r2SCAN+rVV10 gives the band of the bend of CH bonded to two C and Ir (the highest in wavenumber of 5 such; 3 modes per cell) at the reacting site after the step O-H* + Ir(MeCp)(chd) → O-Ir(chd)* + MeCpH (chd = 1,3-cyclohexadiene) on low-cristobalite SiO2(101) (single-silanol coverage: 4.9 nm⁻²) (in-plane cell area of 1.6 nm²) (remark: the product may have lower forms) a share of the named motion in the band of 60 %.
r2SCAN+rVV10 gives the band of the skeletal bend at Mo bonded to Cl, two O and Si (mixed with the motion of the slab's own bonds; one mode per cell) at the reacting site after the step Si-H* + MoO2Cl2 → Si-MoO2Cl* + HCl on Si(111), with one H on each top Si atom (1.2 nm² cell) (remark: the product may have lower forms; less sure, as it couples to atoms that were held) a share of the named motion in the band of 60 %.